Computed values

| formula | symmetry | case | functional | result |
|---|---|---|---|---|
| YTa3N6 | P21/m | interstitial Ni | r2SCAN, against HSE06's band edges | donor level below the CBM 0.36 eV; min(ET − EV, EC − ET) for the deepest defect level 0.58 eV |
| RuW23N48 | C222 | - | r2SCAN meta-GGA | net magnetization 0.00 μ_B/atom |
| GeI2F2 | #15 | - | an optimally tuned hybrid (PBE-based) | tuned fraction of short-range exact exchange 48.2 %; second central moment of the Wannier function used in the tuning procedure 2.91 Å² |
| copper magnesium oxide (CuMg4O5) | #139 | - | r2SCAN meta-GGA | ΔEf -2.49 eV atom⁻¹ |